DFT results

Compound & Case & Method & Remark & Core-level Rh 3d5/2 binding energy (from the Fermi level, calibrated to one measured line) [eV] & Core-level Rh 3d5/2 binding-energy shift (relative to the substrate's own line) [eV] \\
\hline
bare Rh(111) slab & surface Rh atom (bonded to 9 Rh, and to Al of the adsorbate; level with the adsorbate-free surface's top heavy atom) beside intact adsorbed AlMe2Cl, surface coverage 1.01 nm⁻² & RPBE ΔSCF on r²SCAN+rVV10 geometries & its lab check passed, but had no case like this; partly dissociated, with a bond stretched by over 18%; at best metastable, as a reacted form is lower & 306.81 & -0.41 \\